Calculated properties

Crystal	Case	Theory	Remark	Result
the gas-phase reaction PCl2(NHtBu) → PCl2 + NHtBu	-	ωB97M(2)//PBE0-D3(BJ)	not checked against measurements	ΔH_diss(298 K) of the bond 330.8 kJ/mol
the gas-phase reaction TiF2 → TiF + F	-	PBE0-D3(BJ)	-	ΔH_diss(298 K) of the bond 604.9 kJ/mol; ΔrS(298 K, 1 bar) 119 J/(mol K)
gas-phase reaction IrCp(CO)(CNMe) → IrCp(CO) + CNMe	CNMe: methyl isocyanide	ωB97M(2)//PBE0-D3(BJ)	not checked against measurements; a ground state's spin is unsure	ΔH_diss(298 K) of the bond 300.9 kJ/mol
gas-phase reaction MgCp(SMe) → MgCp + SMe	-	PBE0-D3(BJ)	not checked against measurements	ΔH_diss(298 K) of the bond 304.5 kJ/mol; ΔrS(298 K, 1 bar) 133 J/(mol K)
gas-phase reaction SiF3(OiPr) → SiF3 + OiPr	-	CCSD(T)//PBE0-D3(BJ)	not checked against measurements	ΔH_diss(298 K) of the bond 540.8 kJ/mol
gas-phase reaction GaMe2(iBu) → GaMe2 + iBu	-	PBE0-D3(BJ)	not checked against measurements	ΔH_diss(298 K) of the bond 290.1 kJ/mol; ΔrS(298 K, 1 bar) 179 J/(mol K)
gas-phase reaction PMe3 → PMe2 + Me	-	PBE0-D3(BJ)	-	ΔH_diss(298 K) of the bond 300.7 kJ/mol; ΔrS(298 K, 1 bar) 173 J/(mol K)
gas-phase reaction MoCl2 → MoCl + Cl	-	PBE0-D3(BJ)	-	ΔH_diss(298 K) of the bond 380.4 kJ/mol; ΔrS(298 K, 1 bar) 110 J/(mol K)
the gas-phase reaction Rh(CO)3 → Rh(CO)2 + CO	-	CCSD(T)//PBE0-D3(BJ)	not checked against measurements	ΔH_diss(298 K) of the bond 131.2 kJ/mol
gas-phase reaction Hf(iPr)Cl3 → HfCl3 + iPr	-	CCSD(T)//PBE0-D3(BJ)	not checked against measurements	ΔH_diss(298 K) of the bond 289.8 kJ/mol
the gas-phase reaction GeCl3(hfac) → GeCl3 + hfac	hfac: hexafluoroacetylacetonato	CCSD(T)//PBE0-D3(BJ)	not checked against measurements	ΔH_diss(298 K) of the bond 299.7 kJ/mol
gas-phase reaction Sn(SiH3)Cl3 → Sn(SiH3)Cl2 + Cl	-	CCSD(T)//PBE0-D3(BJ)	-	ΔH_diss(298 K) of the bond 357.9 kJ/mol
gas-phase reaction GeCpCl3 → GeCpCl2 + Cl	-	ωB97M(2)//PBE0-D3(BJ)	-	ΔH_diss(298 K) of the bond 389.7 kJ/mol
gas-phase reaction Se(NCO)2 → Se(NCO) + NCO	-	PBE0-D3(BJ)	not checked against measurements	ΔH_diss(298 K) of the bond 249.7 kJ/mol; ΔrS(298 K, 1 bar) 151 J/(mol K)
the gas-phase reaction GeCl(OH)3 → Ge(OH)3 + Cl	-	r2SCAN-D4//PBE0-D3(BJ)	-	ΔH_diss(298 K) of the bond 393.4 kJ/mol
the gas-phase reaction MoF5Cl → MoF5 + Cl	-	ωB97M(2)//PBE0-D3(BJ)	-	ΔH_diss(298 K) of the bond 204.2 kJ/mol